{"formula": "the reaction SiHCl3* → SiHCl2* + Cl* on Si-terminated CoSi2(111) precovered with 3.6 CO per nm²", "case": "1.12 nm² cell", "xc": "RPBE//rev-vdW-DF2", "reverse activation barrier from the separately adsorbed products [eV]": 1.59, "Ea,app (from the gas-phase reactant) [eV]": 1.83, "difference in gas-referenced transition-state energy between the covered and clean surfaces (covered − clean) [eV]": 0.29}
{"formula": "Ga3AlP4", "sg": "P-43m", "case": "Fe on Al's site, an ordered alloy, with the pure elements as reservoirs", "xc": "HSE06", "remark": "a hybrid suits this metal reservoir poorly; not checked against measurements", "defect formation energy E^f for a mid-gap Fermi level [eV]": 1.40, "most stable charge state with the Fermi level at midgap [e]": -1, "defect formation energy ΔHD,q (q = 0, EF = EV) [eV]": 1.75, "defect formation energy ΔHD,q (q = -1, EF = EV) [eV]": 2.54}
{"formula": "Re_3/4H-SiC(0001) with each topmost Si atom capped by one H", "case": "lowest-energy configuration found, surface reaction allowed", "xc": "r²SCAN+rVV10", "remark": "it reacts with the surface, and a lower structure may well be missing", "d_min(Re-Re) in the cluster [Å]": 2.24, "minimum distance to surface H atoms [Å]": 1.68, "cluster net charge from Bader analysis [e]": 0.49, "net Hirshfeld spin moment of the cluster [μB]": 0.7, "E_adh, frozen free-cluster reference (positive = bound) [eV]": 7.42}
{"formula": "InAl3As4", "sg": "P-43m", "case": "Pd on Al's site, an ordered alloy, in the growth that favours it most, with chemical potentials relative to the elements of -0.75 eV for Pd and -1.11 eV for Al", "xc": "r²SCAN with HSE06 band edges", "remark": "not checked against measurements", "defect formation energy E^f for a mid-gap Fermi level [eV]": 2.02}